DFT results

When CH2CHCH adsorbed on the Mo(110) surface precovered with 9.1 × 10^14 O atoms/cm² (1.75 nm² cell) is calculated with RPBE//rev-vdW-DF2 (remark: the same calculation in rev-vdW-DF2 missed its lab check on clean surfaces), the formation energy referenced to gas-phase CH4 and H2 is 3.84 eV.
We ran r2SCAN+rVV10//rev-vdW-DF2 on CH3C(C)CHC(C)CH2 on Ru(0001) (remark: the same calculation in rev-vdW-DF2 missed its lab check) and found that its formation energy referenced to gas-phase CH4 and H2 is 5.95 eV.